Calculated properties

At the r2SCAN with independent particles and HSE06's gap, at 589 nm level, rhombohedral LaGaO₃ in No. 167 (gap: HSE06, wavelength: 589, thickness: 500) shows a refractive index n at 589 nm (below the direct band gap) of 2.10 and a refractive-index anisotropy Δn at 589 nm (when below the direct energy gap) of 0.048.